Simulation summary

Crystal & Space group & System & Theory & Remark & Result \\
\hline
Cu2ZnSnSe4 & I-42m & +1.2% biaxial strain in the (001) plane & PET-OMat-S+D3(BJ) (machine-learned potential) & - & strain-induced change in total energy 1.266 meV per atom; mean in-plane stress σ∥ (positive = tensile) 0.731 GPa \\
Fe3C2 & I4/mmm, no. 139 & (001) in-plane biaxial strain of +0.5% & MACE-MPA-0 (machine-learned potential) & - & strain-induced change in total energy 0.493 meV per atom; mean in-plane stress σ∥ (positive = tensile) 1.660 GPa \\
GeSi5 & C2/m, no. 12 & uniaxial strain ∥ [001]: -0.5% & GGA-PBE & - & strain-induced change in total energy 0.316 meV per atom; applied uniaxial stress (σ > 0 for tension) -0.969 GPa \\
W3MoS2Se6 & P3m1 & -3% uniaxial strain along [1-100] & PET-OMAD-S+D3(BJ) (machine-learned potential) & - & strain-induced change in total energy 11.10 meV per atom; applied uniaxial stress (σ > 0 for tension) -6.612 GPa \\
Cs2Sn2Br3I3 & Cmmm, no. 65 & uniaxially strained by -1.5% along [100], zero transverse strain & GGA-PBEsol & - & strain-induced change in total energy 1.444 meV per atom; applied uniaxial stress (σ > 0 for tension) -0.751 GPa \\
marcasite-type ruthenium diarsenide & - & uniaxial strain ∥ [010]: +0.75% & SevenNet-l3i5 (machine-learned potential) & - & strain-induced change in total energy 0.453 meV per atom; applied uniaxial stress (σ > 0 for tension) 1.165 GPa \\
Sn2SSe & Amm2, no. 38 & (001) in-plane biaxial strain of -3% & LDA & - & strain-induced change in total energy 18.86 meV per atom; mean in-plane stress σ∥ (positive = tensile) -4.318 GPa \\
AlB5N6 & P-62m, no. 189 & (0001) in-plane biaxial strain of +3% & PET-OMAD-S+D3(BJ) (machine-learned potential) & - & strain-induced change in total energy 48.60 meV per atom; mean in-plane stress σ∥ (positive = tensile) 26.45 GPa \\
stannite AZTS & - & [110]–[001] shear strain: +5.4% & GGA-PBE & - & strain-induced change in total energy 5.441 meV per atom; shear component of the stress tensor 1.367 GPa \\
SiO2 (silicon(IV) oxide) & C2, no. 5 & uniaxially strained by -3% along [010], zero transverse strain & optB88-vdW & - & strain-induced change in total energy 4.528 meV per atom; applied uniaxial stress (σ > 0 for tension) -2.749 GPa \\
In4As3P & P-43m, no. 215 & (001) in-plane biaxial strain of +0.8% & GGA-PBE & - & strain-induced change in total energy 0.661 meV per atom; mean in-plane stress σ∥ (positive = tensile) 0.505 GPa \\
orthorhombic bismuth metasilicate & Cmc2_1, no. 36 & [001]–[100] shear strain: +2.4% & PET-OMat-S (machine-learned potential) & - & strain-induced change in total energy 1.059 meV per atom; shear component of the stress tensor 1.004 GPa \\
CaBe2Ge2-type SrPt2As2 & - & uniaxial strain ∥ [100]: +0.75% & GGA-PBE & - & strain-induced change in total energy 0.191 meV per atom; applied uniaxial stress (σ > 0 for tension) 0.470 GPa \\
FeCo3 & Pmm2, no. 25 & -3% biaxial strain in (010), no Poisson relaxation & EAM (force field) & - & strain-induced change in total energy 27.96 meV per atom; mean in-plane stress σ∥ (positive = tensile) -14.78 GPa \\
Sr2ScNbO6 & I4/m, no. 87 & uniaxial strain ∥ [100]: +1.5% & r²SCAN & - & strain-induced change in total energy 1.875 meV per atom; applied uniaxial stress (σ > 0 for tension) 3.248 GPa \\
C15b ZrNi5 & - & (111) in-plane biaxial strain of -1.6% & PET-OMat-S (machine-learned potential) & - & strain-induced change in total energy 6.887 meV per atom; mean in-plane stress σ∥ (positive = tensile) -5.680 GPa \\
zinc-blende copper monobromide & - & uniaxial strain ∥ [110]: -0.8% & PET-MAD-S 1.6 (machine-learned potential) & - & strain-induced change in total energy 0.154 meV per atom; applied uniaxial stress (σ > 0 for tension) -0.264 GPa \\
Sr2MgWO6 & I4/m & -0.8% uniaxial strain along [001] & GGA-PBE & - & strain-induced change in total energy 0.470 meV per atom; applied uniaxial stress (σ > 0 for tension) -1.488 GPa \\
NaLiAg2In4S8 & C2 & +4.5% biaxial strain in the (001) plane, other dimensions held & GGA-PBE & doubtful: it includes the strain energy of another functional's geometry & strain-induced change in total energy 0.040 meV per atom \\
GeSi2O6 & C222, no. 21 & (001) in-plane biaxial strain of +1.5% & rigid-ion Morse (force field) & - & strain-induced change in total energy 2.696 meV per atom; mean in-plane stress σ∥ (positive = tensile) 1.923 GPa \\
W2Te3S & - & freestanding sheet, biaxial strain ε∥ = +3% & Stillinger-Weber (force field) & - & strain-induced change in total energy 19.86 meV per atom; mean normal membrane stress (tension positive) 2.879 N/m \\
PbZrO3 (lead(II) zirconate) & P4mm, no. 99 & (001) in-plane biaxial strain of -0.75% & GGA-PBEsol & - & strain-induced change in total energy 1.132 meV per atom; mean in-plane stress σ∥ (positive = tensile) -1.568 GPa \\
CdHgPBr & Pmm2, no. 25 & uniaxial strain ∥ [010]: +1.5% & GGA-PBEsol & - & strain-induced change in total energy 1.699 meV per atom; applied uniaxial stress (σ > 0 for tension) 1.287 GPa \\
ScGe2SbSe5 & P3m1, no. 156 & uniaxial strain ∥ [1-100]: +1.5% & LDA & - & strain-induced change in total energy 1.320 meV per atom; applied uniaxial stress (σ > 0 for tension) 1.225 GPa \\